Calculated properties

When Ga2S3 (γ, F-43m) is measured, the electronic permittivity is 5.8 (298 K, infrared reflectivity). Within r2SCAN, Ga2S3 (gallium sesquisulfide) (No. 45) is found to have an electronic permittivity by r2SCAN of 5.28. Al2NiS3 (No. 36) was studied in r2SCAN, where its theoretical band gap equals 0.9 eV. Within r2SCAN, Ba2La5As3S4 (I4/mmm) is found to have a density of 5.35 g/cm³, an energy above competing phases of 38 meV/atom, a cohesive energy of 5.31 eV/atom and a states at Fermi level of 0.29 per eV per atom. Cu6MnHfSb6F42 (R-3) was studied in r2SCANh (remark: the magnetic order is undecided), where its largest atomic moment equals 4.28 μB and its magnetisation equals 0.07 T. A H interstitial defect (H(i)) in Pd5Ni (No. 123) was studied in r2SCAN, where its binding energy of one added H atom equals 0.09 eV, its volume that one added H atom takes up equals 4.9 Å³, its change of the cell's net moment with one H atom added equals -0.99 μB and its net moment lost on adding one H atom equals 0.99 μB. Within LDA, AgPt3B (No. 189) is found to have a bulk modulus of 248 GPa. SnAl4In3Zn3SbN12 (No. 1) was studied in r2SCAN, where its volume equals 13 Å³ per atom. Within r2SCAN, LaMo6Se8 (R-3) (remark: the magnetic order is undecided) is found to have a magnetic moment of 0.0 μB per atom. Within learned potential, on a structure that it relaxed and DFT didn't, the (010) surface of PdPt2As (Cmcm) (slab: large) is found to have an adsorption energy of H by a learned potential, on a structure that it relaxed and DFT didn't of -0.43 eV, an adsorption energy of S by a learned potential, on a structure that it relaxed and DFT didn't of -1.66 eV and an adsorption energy of H less that of S by a learned potential, on a structure that it relaxed and DFT didn't of 1.23 eV. Within r2SCAN, BiSn2Rh3 (No. 191) is found to have a magnetic moment of 0.0 μB per atom. YK3H6 (No. 14) was studied in r2SCAN, where its volume equals 20 Å³ per atom. Within PBEsol, TiHfC2 (No. 166) is found to have a volume of 11 Å³ per atom. NaGeN (No. 62) was studied in HSE06, where its theoretical least direct gap equals 1.90 eV. Li6MgO4 (Fd-3m) was studied in r2SCAN, where its bulk modulus equals 85 GPa. Within r2SCAN+rVV10, a (011) slab of SnZrNa2Te4 (No. 13) is found to have a surface energy of 0.4 J/m². Within r2SCAN+U, V3Sc4SiO16 (No. 21) (remark: the magnetic order is undecided) is found to have a magnetic moment of 0.0 μB per atom.